Calculated properties

Lu3N2 (P-3m1) by r²SCAN => resistivity times mean free path, ρλ (along c) 86.86 10⁻¹⁶ Ω m²
BaPdInAl2 (I4mm) by r²SCAN => resistivity times mean free path, ρλ (along c) 19.78 10⁻¹⁶ Ω m²
NbPdGe (P6_3mc), constrained to the HfPdGe lattice by r²SCAN => resistivity times mean free path, ρλ (along c) 11.97 10⁻¹⁶ Ω m²
LaNiZnGe2 (I-4m2) by r²SCAN => resistivity times mean free path, ρλ (along c) 22.80 10⁻¹⁶ Ω m²
ordered Mg0.5Zn0.5Zr2 (P4/mmm) by r²SCAN => resistivity times mean free path, ρλ (along c) 24.27 10⁻¹⁶ Ω m²
LaPtP (I4_1md) by GGA-PBEsol (remark: doubtful: two programs disagree under PBEsol) => resistivity times mean free path, ρλ (along c) 59.26 10⁻¹⁶ Ω m²
Zr4AgZn (P4/mmm) by r²SCAN => resistivity times mean free path, ρλ (along c) 19.84 10⁻¹⁶ Ω m²
Zr3CuZn2 (P4mm) by GGA-PBEsol => resistivity times mean free path, ρλ (along c) 19.98 10⁻¹⁶ Ω m²
SrPdAu4 (P-6m2) by r²SCAN => resistivity times mean free path, ρλ (along c) 15.24 10⁻¹⁶ Ω m²
MgLuNi2P2 (P-3m1), constrained to the MgLaNi2P2 lattice by GGA-PBEsol => resistivity times mean free path, ρλ (along c) 11.91 10⁻¹⁶ Ω m²
TaCo2P2 (P-3m1), constrained to the ZrCo2P2 lattice by GGA-PBEsol => resistivity times mean free path, ρλ (along c) 11.37 10⁻¹⁶ Ω m²
Ti2PtN (R-3m) by r²SCAN => resistivity times mean free path, ρλ (along c) 38.58 10⁻¹⁶ Ω m²